{"formula": "PbSnAu2Li2O4", "sg": "C2", "xc": "PBEsol", "lowest ω_opt(Γ) (< 0 if imaginary) [1/cm]": -26.84}
{"formula": "GaAgPtPd", "sg": "I4/mmm", "case": "+1% biaxial strain parallel to (001)", "xc": "r²SCAN", "lowest ω_opt(Γ) (< 0 if imaginary) [1/cm]": 77.68}
{"formula": "stannite SnCu2BeSe4", "sg": "I-42m", "xc": "PBEsol", "lowest ω_opt(Γ) (< 0 if imaginary) [1/cm]": 62.45, "lattice thermal conductivity κL along c at 300 K [W m-1 K-1]": 6.711}
{"formula": "ZnAuIrZr", "sg": "I-4m2", "xc": "PET-OMat-S (machine-learned potential)", "lowest ω_opt(Γ) (< 0 if imaginary) [1/cm]": 91.08}
{"formula": "PtAg3", "sg": "Pm-3m", "case": "+2% uniaxial strain along [001], other dimensions held", "xc": "WC", "lowest ω_opt(Γ) (< 0 if imaginary) [1/cm]": 112.2}
{"formula": "K2CdSnBr6", "sg": "R3", "xc": "PBEsol", "lowest ω_opt(Γ) (< 0 if imaginary) [1/cm]": 33.20, "average high-frequency dielectric constant": 4.464, "n_avg (long-wavelength limit, mean over directions)": 2.113}
{"formula": "Au2MgBa", "sg": "R-3m", "xc": "PET-OMat-S (machine-learned potential)", "lowest ω_opt(Γ) (< 0 if imaginary) [1/cm]": 64.87}
{"formula": "Ag2PtNiO4", "sg": "P2/m", "case": "-3% uniaxial deformation along [010]", "xc": "BEEF-vdW", "lowest ω_opt(Γ) (< 0 if imaginary) [1/cm]": 18.29}
{"formula": "BeCd3SeTe3", "sg": "R3m", "xc": "r²SCAN", "lowest ω_opt(Γ) (< 0 if imaginary) [1/cm]": 23.39}
{"formula": "InLuF4", "sg": "C2/c", "xc": "r²SCAN", "lowest ω_opt(Γ) (< 0 if imaginary) [1/cm]": 35.82, "average high-frequency dielectric constant": 2.922, "n_avg (long-wavelength limit, mean over directions)": 1.709}
{"formula": "MgAgCaSi2", "sg": "I-4m2", "xc": "r²SCAN", "lowest ω_opt(Γ) (< 0 if imaginary) [1/cm]": 113.7}
{"formula": "CuKS", "sg": "Pnma", "xc": "PBEsol", "lowest ω_opt(Γ) (< 0 if imaginary) [1/cm]": 24.96}
{"formula": "C4O6", "sg": "P21/c", "case": "at 4 GPa", "xc": "r²SCAN+D3(BJ)", "lowest ω_opt(Γ) (< 0 if imaginary) [1/cm]": -96.62}
{"formula": "NaCsS", "sg": "P-6m2", "xc": "vdW-DF-cx", "lowest ω_opt(Γ) (< 0 if imaginary) [1/cm]": 76.75}
{"formula": "Si3C", "sg": "P-3m1", "case": "+3% uniaxial deformation along [11-20]", "xc": "HSE12s", "lowest ω_opt(Γ) (< 0 if imaginary) [1/cm]": 86.46}
{"formula": "ZnBe2MgS4", "sg": "P-42m", "case": "+1% biaxial strain parallel to (001)", "xc": "r²SCAN", "lowest ω_opt(Γ) (< 0 if imaginary) [1/cm]": 119.3}
{"formula": "W2NbS4Te2", "sg": "Cm", "case": "at p = 1.5 GPa", "xc": "rVV10", "lowest ω_opt(Γ) (< 0 if imaginary) [1/cm]": 76.41}
{"formula": "Ge2STe3", "sg": "Cm", "case": "-0.8% biaxial strain parallel to (001)", "xc": "r²SCAN+D3(BJ)", "lowest ω_opt(Γ) (< 0 if imaginary) [1/cm]": 49.40}
{"formula": "V2LuLaO8", "sg": "I-4m2", "xc": "PBEsol", "lowest ω_opt(Γ) (< 0 if imaginary) [1/cm]": 73.24, "average high-frequency dielectric constant": 4.385, "n_avg (long-wavelength limit, mean over directions)": 2.094, "birefringence Δn (ne − no)": 0.210}
{"formula": "KRbCs2F4", "sg": "P2/m", "case": "lattice parameters set to Cs2RbTlF4 values", "xc": "PET-MAD-S 1.6+D3(BJ) (machine-learned potential)", "lowest ω_opt(Γ) (< 0 if imaginary) [1/cm]": 43.26}
{"formula": "Y4Te3S4", "sg": "C2/m", "xc": "PET-MAD-S 1.6 (machine-learned potential)", "lowest ω_opt(Γ) (< 0 if imaginary) [1/cm]": 20.64}
{"formula": "SnRhCa", "sg": "P4/nmm", "xc": "MACE-MPA-0 (machine-learned potential)", "lowest ω_opt(Γ) (< 0 if imaginary) [1/cm]": 73.47}
{"formula": "Zn2Au2LaMg", "sg": "P-3m1", "xc": "HSE06", "lowest ω_opt(Γ) (< 0 if imaginary) [1/cm]": 55.55}
{"formula": "Ni2InF8", "sg": "C2/m", "case": "on the lattice of Pd2InF8", "xc": "rVV10", "remark": "doubtful", "lowest ω_opt(Γ) (< 0 if imaginary) [1/cm]": 77.63}